Calculated properties

Q: What does Boltzmann equation in r²SCAN give for LaAlTeO6 in P312 (temperature: 300)?
A: The mean lattice thermal conductivity at 300 K by the Boltzmann equation in r2SCAN is 8.30 W/(m K), the lattice thermal conductivity in its worst direction at 300 K by the Boltzmann equation in r2SCAN is 7.26 W/(m K), the ratio of the best direction's lattice thermal conductivity to the worst's at 300 K by the Boltzmann equation in r2SCAN is 1.21, the mean width of the phonons, as a share of their frequency, at 300 K by the Boltzmann equation in r2SCAN is 1.13 % and the share of the lattice thermal conductivity that is tunnelling between modes at 300 K by the Boltzmann equation in r2SCAN is 2.22 %.

Task: estimate the a learned potential, harmonic, on a structure that the potential relaxed and DFT didn't result for FeVO₄ in I4₁md.
Answer: lowest optical phonon at Γ (negative if imaginary) by a learned potential -277 cm⁻¹, highest phonon at Γ without the LO shift by a learned potential 808 cm⁻¹, lowest phonon among the waves that double the cell (negative if imaginary) by a learned potential -250 cm⁻¹, most imaginary phonon (negative, or 0 if there is none) by a learned potential -277 cm⁻¹ and top of the phonon spectrum by a learned potential 831 cm⁻¹

Q: What does DFT-r2SCAN give for BaLa₂Si₂O₈ in C2/c?
A: The volume is 13.2 Å³ per atom.

Task: estimate the DFT-r2SCAN result for Zn₃(PO₄)₂ in P2₁/c.
Answer: lattice thermal conductivity along a at 300 K by the Boltzmann equation in r2SCAN 2.54 W/(m K), lattice thermal conductivity along b at 300 K by the Boltzmann equation in r2SCAN 2.48 W/(m K), lattice thermal conductivity along c at 300 K by the Boltzmann equation in r2SCAN 2.03 W/(m K), free path beyond which half of the heat is carried at 300 K by the Boltzmann equation in r2SCAN 16.1 nm, mean lattice thermal conductivity with one isotope of each element at 300 K by the Boltzmann equation in r2SCAN 2.36 W/(m K) and share of the heat-carrying phonons' scattering that is by four-phonon collisions at 300 K by the Boltzmann equation in r2SCAN 8.0 %

Task: estimate the strained cells' levels (r²SCAN, without spin-orbit coupling) result for CuHgZnGaTe4 in I-4 (temperature: 600, bands: hse06, carriers: holes, doping: 19).
Answer: holes' deformation potential 2.2 eV

Q: What does DFT-PBEsol give for V₂H in C222?
A: The shear modulus is 45 GPa and the Young's modulus is 126 GPa.

Q: What does DFT-r2SCAN give for Bi6Mo2TeO18 in Pc?
A: The bulk modulus is 52 GPa.

Q: What does DFT-r2SCAN give for KCu₂Te₂ in I4/mmm?
A: The energy of formation is -0.50 eV per atom.

Q: What does DFT-r2SCAN give for the (001) face of Sn₃WO₆ in P1̄?
A: The surface energy is 0.14 J/m².

Q: What does r²SCAN+rVV10 give for the (110) face of ordered In₀.₈₇₅Al₀.₁₂₅P in F4̄3m?
A: The surface energy is 0.87 J/m².

Q: What does DFT-HSE06 give for LaOS in Cmce (temperature: 300)?
A: The lattice thermal conductivity along c at 300 K by the Boltzmann equation in HSE06 is 6.79 W/(m K).

Task: estimate the rev-vdW-DF2 result for AlTa₄Te₄ in Pbam.
Answer: density 8.92 g/cm³, energy above competing phases 12 meV/atom and states at Fermi level 0.64 per eV per atom

Q: What does PBE0 give for SrClF₃ in P6̄m2 (remark: without LO-TO splitting)?
A: The top optical phonon is 497 cm⁻¹.

Q: What does DFT-HSE06 give for YMo(BO3)2 in R-3?
A: The computed band gap is 3.95 eV.

Q: What does DFT-r2SCAN give for Li₁₆O₇ in Fm3̄m?
A: The volume is 8.6 Å³ per atom.

Q: What does r²SCAN+U give for VO₂F in Pmma?
A: The computed least direct gap is 1.56 eV.